DFT results

Q: What does rev-vdW-DF2//r2SCAN+rVV10 give for the reaction Al(N2H4)* + 3 F* → Al vacancy + AlF3(N2H4)(g) at a top Al atom (originally bonded to 5 F) on alpha-AlF$_{3}$ (01$\bar{1}$2), 5-fold coordinated site (surface area of 1.92 nm² per cell) (remark: not checked against measurements)?
A: The E$_{des}$ of the etch product is 5.37 eV.

Task: estimate the r2SCAN+rVV10 result for an N atom (bonded to 2 C and Zr, and to Ir of the surface; one of 2 alike) of intact adsorbed Zr(NMe2)4 on Ir(111)-(2×2) with 0.25 ML of O in fcc sites (coverage = 0.98/nm2).
Answer: smallest bonded N–C distance 1.47 angstrom, distance from N to its farthest bonded C neighbor 1.48 angstrom, internuclear distance of the nitrogen-zirconium bond 2.43 angstrom, bond length between adsorbate N and surface Ir 2.16 angstrom and z − z(top heavy atom of the adsorbate-free surface) 1.1 angstrom

Q: What does RPBE on rescaled r2SCAN geometries give for a free-standing 1.95 nm thick (001) film of WSi2 (I4/mmm) (15 atomic layers, both faces Si-terminated and cut 1.29 Å above the next W layer) (remark: not checked against measurements)?
A: The excess energy with respect to bulk at 0 K is 0.207 eV atom⁻¹ and the excess energy normalized by the nominal surface area at 0 K is 2.36 J/m^2.

Q: What does r2SCAN give for an In dangling bond with two P and one O back bonds near the interface between Al$_{2}$O$_{3}$ and In-terminated InP(001) (in the InP layer, 0.3 Å from its lower cation-terminated (001) boundary with Al$_{2}$O$_{3}$ (interface 2)) (remark: one site in one model; shallow levels aren't counted; the defect moves or rebonds away from this site)?
A: The charge state with the lowest formation energy at every Fermi level in the InP gap is 1 e.

Task: estimate the rev-vdW-DF2 result for the reaction MoHCp(CO)3(g) + 10 N2O(g) → Mo(s) + 5 CO2(g) + 3 CO(g) + 3 H2(g) + 10 N2(g) (remark: this method missed its lab check, putting depositions too far uphill).
Answer: electronic energy change of the reaction, ΔE -20.23 eV, reaction Gibbs energy at 200 °C with all gaseous species at partial pressures of 1 bar -27.97 eV, reaction Gibbs energy at 300 °C with all gaseous species at partial pressures of 1 bar -29.37 eV and reaction Gibbs energy at 400 °C with all gaseous species at partial pressures of 1 bar -30.79 eV

Task: estimate the r2SCAN molecular dynamics result for the recoil ejection of SiF2 from the surface of initially bare Si(100), with buckled dimers (p(2×2)), then modified (added F: 10.2 per nm²) (kick along the outward normal to the group SiF2 as a whole, which has 2 Si-Si bonds to the surface and whose Si lies 1.49 Å below the highest atom, 1.18 nm² cell at 0 K, one trajectory after a recoil of 5.413 eV).
Answer: local moment μ(SiF$_{2}$) (within atomic spheres, t = 244.73 fs) 0.00 μ_B

Q: What does HSE06//r2SCAN+rVV10 give for the removal of one surface atom as GaCl3(g) on restructured bare (010) surface of β-Ga$_{2}$O$_{3}$ following adsorption of 15.3 molecules of HCl per square nanometer (surface area of 1.37 nm² per cell) (remark: not checked against measurements; a rebuilt layer, which a real surface needn't reach; an upper bound)?
A: The energy of removal at the most favourable site found, using surface ligands where any are needed is 0.74 eV.

Q: What does PBE0-D3(BJ)/SMD//B3LYP-D4 give for the aqueous cleavage of the B-O bond of B(OH)2-OSi(OH)3 (a cluster model of borosilicate glass) by NH2OH (by its O) (plus 3 explicit H2O, etchant conc. 1 M, proceeding associatively) (remark: this method missed its lab check)?
A: The G$_{rel}$ of the reactant complex (RC) at 25 °C, with the infinitely separated reactants set to zero is 9.2 kJ/mol, the Gibbs free energy of the first transition state (B-O bond formation) relative to the separated reactants at 25 °C is 35.9 kJ/mol, the Gibbs free energy at 25 °C of adduct intermediate Int1 referenced to the infinitely separated reactants is 0.9 kJ/mol, the ΔG of TS2 vs. separated reactants (H transfer, 25 °C) is 44.5 kJ/mol, the free energy of intermediate 2 (an adduct) with respect to the isolated reactants at 25 °C is 45.9 kJ/mol and the Gibbs free energy of TS3 (B-O bond cleavage) relative to the separated reactants at 25 °C is 49.5 kJ/mol.

Task: estimate the ωB97X-D3(BJ) result for the gas-phase protolysis TiCl4 + (CH3)2NNH2 → Ti(CH3N(CH3)NH)Cl3 + HCl.
Answer: newly formed Ti–N bond distance in product 1 1.83 angstrom, Mayer bond order of the first product's new titanium–nitrogen bond 1.42, Hirshfeld charge q(Ti) in the first product 0.41 e, length of the new hydrogen–chlorine bond in the second reaction product 1.28 angstrom and Mayer bond order (MBO) of the newly formed H–Cl bond in the second product 0.99

Q: What does DD-PBE0 on HSE06 geometries give for a substitutional As impurity at the O site in alpha-Al$_{2}$O$_{3}$ (R$\bar{3}$c, No. 167) (charge 0, spin 1/2, about C2 symmetry, nucleus: Al with 6 O at 1.86 to 1.97 Å, 4.72 Å from the atom with the most spin, mean of 2 alike) (remark: the isotropic part lacks core polarization)?
A: The a$_{iso}$(²⁷Al) is 12.2 MHz and the ²⁷Al dipolar hyperfine coupling b (A$_{∥}$ = a$_{iso}$ + 2b) is 1.35 MHz.

Q: What does scalar-relativistic ωB97M-V give for the Xe + Lu system (two neutral atoms in free space) (spin treatment: unrestricted, state: lowest found) (remark: unlike r2SCAN's)?
A: The number of excess majority-spin electrons at a distance of 0.4 Å is 3 and the number of excess majority-spin electrons at a distance of 1.5 Å is 1.

Task: estimate the transition-state theory on HSE06-D3(BJ)//r2SCAN+rVV10 result for the reaction O-H* + Mo(cht)(CO)3 → O-Mo(CO)3(cht·H)* (Mo(cht)(CO)3 = tricarbonyl(cycloheptatriene)molybdenum) at a full inhibitor layer of bis(dimethylamino)dimethylsilane (bound by SiMe2(NMe2)2 + H* → SiC4H12N* + C2H7N; 2.1 per nm²), less one molecule per cell, on amorphous SiO2 with 4.1 OH per nm² (1.45 nm² cell, gas at 10 Pa) (remark: not checked against measurements; a lower path may exist; one patch of a glass that a learned potential made; the product can fall back, so it assumes a further step that takes 1 s; the reference layer relaxed to a lower form; the slab has a lower form; with estimated vibrations).
Answer: log10 of the net turnover frequency in s⁻¹ at 150 °C, neglecting competing reactions -12.8, log10 of the net turnover frequency in s⁻¹ at 250 °C, neglecting competing reactions -13.0 and log10 of the net turnover frequency in s⁻¹ at 350 °C, neglecting competing reactions -13.2

Task: estimate the ωB97M-V/C-PCM//B3LYP-D4 with no outer waters result for the aqueous equilibrium [Ti(OH)4(H2O)2] + C3H4O4 ⇌ [TiO(C3H2O4)(H2O)3] + 2 H2O (ligand, in any protonation state: malonate) (remark: not checked against measurements, and ωB97M-V/SMD's mean absolute error on binding constants is 8.1 log units).
Answer: log K$_{eq}$ at 25 °C 5.5

Task: estimate the PBE0-D3(BJ)/SMD//B3LYP-D4 with no outer waters result for the aqueous conversion of [Mn(C2H2N3)(H2O)5]⁺ (octahedral, sextet, ligand bound by 1 ring N) to [Mn(C2H3N3)(OH)(H2O)3]⁺ (trigonal bipyramidal, sextet, ligand bound by 1 ring N, protonated at ring N) (balanced by liquid water; ligand, in any protonation state: 1,2,4-triazole) (remark: not checked against measurements).
Answer: standard-state Gibbs free energy change (25 °C) 25.5 kJ/mol

Task: estimate the r2SCAN ΔSCF on HSE06 geometries result for an O atom (bonded to 3 Hf at 2.02 to 2.21 Å; 2.0 Å from the defect's centre; 3.5 Å into the amorphous HfO2 from the interface) at an O vacancy (charge 0; 2.7 Å into the amorphous HfO2 from the interface) in a stack of amorphous HfO2 on amorphous SiO2 (remark: atoms' shifts narrowly missed their lab check; one small model of the interface).
Answer: O 1s BE shift (reference: mean peak position inside the amorphous HfO$_{2}$, defect absent) 0.15 eV

Q: What does PBE0-D3(BJ) give for the gas-phase reaction PI3 + H2O → PI2(OH) + HI (remark: not checked against measurements)?
A: The heat of reaction at 298 K (ΔH, negative if exothermic) is 8.5 kJ/mol and the ΔrS(298 K, 1 bar) is 5 J/(mol K).

Task: estimate the ωB97M-V//ωB97X-D3(BJ) result for the gas-phase dissociation C2H3F⁺ → CH2=CF + H⁺ (parent molecule: fluoroethylene) (remark: not checked against measurements).
Answer: fragmentation energy at 0 K 8.17 eV

Task: estimate the r2SCAN+rVV10 result for planar-constrained hexagonal h-AlN with 25% of the cations replaced by Y (zero pressure, one Al$_{36}$Y$_{12}$N$_{48}$ SQS) (remark: not checked against measurements).
Answer: lattice constant a 3.455 angstrom and cell parameter c 4.466 angstrom

Q: What does detailed balance with unit sticking on rev-vdW-DF2 give for H$_{2}$O adsorbed on RhAl(110) exposing both Al and Rh atoms (remark: this method missed its lab check on binding energies)?
A: The log10(k$_{d}$/s⁻¹) for desorption at 200 °C is 10.1, the log10(k$_{d}$/s⁻¹) for desorption at 300 °C is 10.9 and the log10(k$_{d}$/s⁻¹) for desorption at 400 °C is 11.4.

Task: estimate the r2SCAN result for a Si dangling bond (backed by three Si, a centre of the Pb family) near the interface of SiO$_{2}$/Si$_{0.75}$Ge$_{0.25}$(110) strained to Si (0.9 Å into the Si0.75Ge0.25 from interface 1, total charge +1, reaction: Si-H + H on an anion → bare Si + H2) (remark: one path at one site in one model; the same calculation in HSE06 missed its lab check).
Answer: energy of the initial configuration referenced to the lone neutral dangling bond, a free H$_{2}$ molecule and a hole at the Si$_{0.75}$Ge$_{0.25}$ VBM 0.14 eV, transition-state energy relative to an isolated neutral dangling bond, gas-phase H$_{2}$ and a hole at the valence-band maximum of Si$_{0.75}$Ge$_{0.25}$ 0.79 eV and energy of the reaction end point, taking the isolated charge-neutral dangling bond plus H$_{2}$(g) plus a hole at the Si$_{0.75}$Ge$_{0.25}$ VBM as zero 0.38 eV

Task: estimate the DD-PBE0 on HSE06 geometries result for a N–H defect pair (N$_{O}$–H$_{i}$) in sinoite (N$_{2}$OSi$_{2}$) (charge +1, spin 1/2, about Cs symmetry, nucleus: Si with 1 O at 1.62 Å and 3 N at 1.72 to 1.73 Å, 3.84 Å from the atom with the most spin, mean of 2 alike).
Answer: atomic spin population (Voronoi partitioning) 0.000 electrons

Task: estimate the PBEsol result for anatase-type TiO$_{2}$ containing 1 oxygen vacancy and 2 Ti-site Sc for every 24 formula units (most stable arrangement identified, unstressed, Pmm2 (No. 25), ideal anatase frame with a ≤ b) (remark: the same calculation in r2SCAN+rVV10 missed its lab check).
Answer: soft-mode frequency ω$_{s}$ in the a direction 118 cm^-1, soft-mode frequency (E ∥ b) 239 cm^-1, c-axis soft-mode frequency 313 cm^-1, soft-mode dielectric strength normalised to the sum over all polar phonons (E ∥ a) 0.10, soft-mode dielectric strength normalised to the sum over all polar phonons (E ∥ b) 0.45 and soft-mode fraction of the ionic dielectric constant along c 0.44

Task: estimate the ωB97M-V//ωB97X-D3(BJ) result for gaseous CrO2Cl (name: chlorodioxochromium) (remark: not checked against measurements; unsure, as CCSD(T) disagrees; the double hybrid and the other functionals disagree).
Answer: ionisation energy (vertical) 11.18 eV and adiabatic IP 10.81 eV

Q: What does RPBE on r2SCAN geometries give for Ru migration by the vacancy mechanism in Ta2C (P-3m1) (on Ta's site, paired with a vacancy of Ta) (remark: not checked against measurements; a structure wasn't relaxed in its final electronic state)?
A: The vacancy–solute binding energy, positive for attraction is 0.42 eV.

Task: estimate the ωB97M-V//ωB97X-D3(BJ) result for O atom loss from gas-phase Ir(O)H$_{2}$⁻ to give IrH$_{2}$⁻ (remark: not checked against measurements; a ground state's spin is unsure).
Answer: fragmentation energy at 0 K 5.84 eV

Q: What does B3LYP-D4/C-PCM give for the intermediate in the aqueous oxidation of the Si-Si bond of SiH2(OH)-SiH2PH2 (a cluster model of phosphorus-doped silicon) by peracetic acid (3 further explicit waters, etchant at 1 mol/L, multistep oxidation; at this point: adduct)?
A: The Si–Si_LG distance (LG: leaving group) is 2.374 angstrom.

Q: What does ωB97X-D3(BJ) give for gaseous AlH2(OiPr) (name: dihydrido(isopropoxo)aluminium)?
A: The distance from central Al to ligand H is 1.585 angstrom, the aluminum–oxygen distance is 1.690 angstrom, the H-Al-H bond angle is 124 deg, the minimum H-Al-O angle is 117 deg and the maximum H-Al-O angle is 119 deg.

Q: What does r2SCAN give for the coherent twin boundary on (111) in InP (F-43m) (a rotation twin, with 2×10²⁰ free electrons per cm³)?
A: The normal displacement across the fault (positive for expansion) is 0.005 angstrom.

Task: estimate the r2SCAN + Landauer transport result for two MnP-type PtSi(010) crystals separated by 7 atomic planes of rock-salt TiN(111) with N termination (written from the bottom layer up, lattice-matched with 3:13:3 surface cells, strains up to 2.8%, close-packed rows misoriented by 1° at the lower interface and 1° at the upper) (remark: this method missed its lab check on sharp joins of pure metals; an idealized interface; a lower structure may exist).
Answer: AR 7.22 fΩ m², mean reflection coefficient for electrons 75.6 % and Landauer conductance per unit area 0.1047 ×10¹⁵ S/m²

Q: What does HSE06 give for a substitutional Nb impurity at the Ta site in B-O$_{5}$Ta$_{2}$ (C2/c, No. 15) (remark: less sure for a partly filled d or f shell; the host's gap is unsure)?
A: The (0/-1) defect level above the top of the valence band is 4.34 eV and the (0/-1) defect level below the bottom of the conduction band is 0.42 eV.

Task: estimate the r2SCAN+rVV10//rev-vdW-DF2 result for *CH$_{3}$C(CH$_{2}$)CH$_{3}$ → *CH$_{3}$C(CH$_{2}$)CH$_{2}$ + *H on Mo$_{3}$Si(110) (Si-terminated) (remark: not checked against measurements).
Answer: reaction energy with each species adsorbed separately -0.03 eV

Q: What does LAK on r2SCAN geometries give for an O atom (bonded to 2 In and 1 Zn; to 2 In and 2 Zn without the defect; 2.44 Å from the defect) at an O vacancy holding two H (charge +2; as one H on metal and a hydroxyl; the missing O was bonded to 2 In and 2 Zn; nearest metals Zn at 1.8 Å, Zn at 2.3 Å, In at 2.5 Å, In at 2.6 Å and Zn at 2.8 Å) in In-Zn-O in the amorphous phase (In:Zn at. ratio 1:3) (remark: such values missed their lab check; a learned potential made the glass)?
A: The ¹⁷O quadrupolar coupling constant C_Q is 4.26 MHz.